DFT results

crystal; system; functional; result
CuIr; thin film exposing the (110) face, t_film ≈ 8 Å, surface ∥ parent {110}_tet, Ru replacing the outermost Cu; HSE06; calculated bandgap 0.00 eV
Al₅Cu₂; thin film exposing the (101) face, ~8 Å thick, outermost Cu replaced by Co; r2SCAN; magnetization M 0.14 μB/atom